Calculated properties

Within RPBE, Ta$_3$Nb$_4$VC$_5$N$_3$ (Cm, no. 8) (remark: doubtful: it includes the strain energy of another functional's geometry) is found to have a mixing energy relative to Ta$_3$Nb$_4$VN$_8$ and Ta$_3$Nb$_4$VC$_8$ in the Cm structure of -18.07 meV atom⁻¹.